DFT results

| Crystal | Symmetry | Method | Result |
|---|---|---|---|
| La2Ir4GaSb3 | P-4m2 | DFT (r2SCAN) | first-neighbor distance r(Ir–Sb) 2.57 Å; first-neighbor distance r(Ir–Ga) 2.59 Å; first-neighbor distance r(La–Ir) 3.35 Å |
| hexagonal RuFe2Ba3O9 | No. 186 | r2SCAN+U | first-neighbor distance r(Fe–O) 1.91 Å; first-neighbor distance r(Ru–O) 1.92 Å; first-neighbor distance r(Ba–O) 2.83 Å |
| monoclinic C14H12ClCoN11 | No. 4 | r2SCAN+rVV10 | first-neighbor distance r(N–H) 1.03 Å; first-neighbor distance r(C–H) 1.08 Å; first-neighbor distance r(C–N) 1.17 Å; first-neighbor distance r(Co–N) 2.07 Å; first-neighbor distance r(H–Cl) 2.16 Å |
| monoclinic AcYTl2S4 | No. 10 | r2SCAN+rVV10 | first-neighbor distance r(Y–S) 2.76 Å; first-neighbor distance r(Ac–S) 2.95 Å; first-neighbor distance r(Tl–S) 3.18 Å |
| cubic AuCuZr6 | No. 200 | DFT (r2SCAN) | Zr–Zr nearest-neighbor distance 2.72 Å; first-neighbor distance r(Zr–Cu) 3.06 Å; first-neighbor distance r(Zr–Au) 3.07 Å |
| rhombohedral NpY3Rb3Se8 | No. 166 | r2SCAN+rVV10 | first-neighbor distance r(Np–Se) 2.84 Å; first-neighbor distance r(Y–Se) 2.87 Å; first-neighbor distance r(Rb–Se) 3.42 Å |
| orthorhombic RuBr2Cl | No. 38 | r2SCAN+rVV10 | first-neighbor distance r(Ru–Cl) 2.37 Å; first-neighbor distance r(Ru–Br) 2.48 Å |
| tetragonal Ga2AuY5 | No. 140 | DFT (r2SCAN) | Ga–Ga nearest-neighbor distance 2.56 Å; first-neighbor distance r(Y–Ga) 2.99 Å; first-neighbor distance r(Y–Au) 3.17 Å |
| triclinic C30H18F4 | No. 2 | r2SCAN+rVV10 | first-neighbor distance r(C–H) 1.08 Å; C–C nearest-neighbor distance 1.34 Å; first-neighbor distance r(C–F) 1.35 Å |
| Mn2Fe | Cm | DFT (r2SCAN) | Fe–Fe nearest-neighbor distance 2.42 Å; first-neighbor distance r(Mn–Fe) 2.52 Å; Mn–Mn nearest-neighbor distance 2.53 Å |
| tetragonal CdBaSbCl | No. 129 | r2SCAN+rVV10 | first-neighbor distance r(Cd–Sb) 2.97 Å; first-neighbor distance r(Ba–Cl) 3.07 Å |
| monoclinic CsUO5SeCl | No. 14 | DFT (r2SCAN) | first-neighbor distance r(Se–O) 1.69 Å; first-neighbor distance r(U–O) 1.78 Å; first-neighbor distance r(U–Cl) 2.70 Å; first-neighbor distance r(Cs–O) 3.11 Å |
| orthorhombic Ga10CoLa3 | No. 47 | DFT (r2SCAN) | Ga–Ga nearest-neighbor distance 2.44 Å; first-neighbor distance r(Co–Ga) 2.48 Å; first-neighbor distance r(La–Ga) 3.19 Å |
| tetragonal Mg6BaSi2 | No. 123 | DFT (r2SCAN) | Si–Si nearest-neighbor distance 2.53 Å; first-neighbor distance r(Mg–Si) 2.77 Å; Mg–Mg nearest-neighbor distance 3.19 Å; first-neighbor distance r(Ba–Si) 3.47 Å |
| cubic Mg5Sc3 | No. 229 | DFT (r2SCAN) | Mg–Mg nearest-neighbor distance 3.11 Å; first-neighbor distance r(Sc–Mg) 3.11 Å |
| tetragonal Fe2Y3B2N3 | No. 139 | DFT (r2SCAN) | first-neighbor distance r(B–N) 1.47 Å; first-neighbor distance r(Fe–B) 2.18 Å; first-neighbor distance r(Y–N) 2.35 Å |
| triclinic LiFeAsO7C | No. 1 | r2SCAN+U | first-neighbor distance r(C–O) 1.23 Å; first-neighbor distance r(As–O) 1.66 Å; first-neighbor distance r(Fe–O) 1.86 Å; first-neighbor distance r(Li–O) 1.92 Å |
| monoclinic Ga2In3Ca2 | No. 12 | DFT (r2SCAN) | Ga–Ga nearest-neighbor distance 2.53 Å; first-neighbor distance r(In–Ga) 2.79 Å; first-neighbor distance r(Ca–Ga) 3.15 Å |
| triclinic Mn2Si4O11 | No. 2 | r2SCAN+U | first-neighbor distance r(Si–O) 1.59 Å; first-neighbor distance r(Mn–O) 1.80 Å |
| tetragonal Y8Ca | No. 139 | DFT (r2SCAN) | Y–Y nearest-neighbor distance 3.51 Å; first-neighbor distance r(Ca–Y) 3.72 Å |
| alpha-dicobalt diphosphate | No. 14 | r2SCAN+U | first-neighbor distance r(P–O) 1.50 Å; first-neighbor distance r(Co–O) 1.98 Å |
| hexagonal ZnCu3Ni3 | No. 176 | DFT (r2SCAN) | Ni–Ni nearest-neighbor distance 2.45 Å; first-neighbor distance r(Ni–Cu) 2.47 Å; first-neighbor distance r(Cu–Zn) 2.50 Å |
| monoclinic ZnRuLa2 | No. 11 | DFT (r2SCAN) | first-neighbor distance r(Ru–Zn) 2.69 Å; first-neighbor distance r(La–Ru) 2.82 Å |
| Sc2FeRu2Rh3B2 | Pbam | DFT (r2SCAN) | first-neighbor distance r(Ru–B) 2.14 Å; first-neighbor distance r(Rh–B) 2.20 Å; first-neighbor distance r(Fe–Ru) 2.59 Å; first-neighbor distance r(Sc–B) 2.60 Å |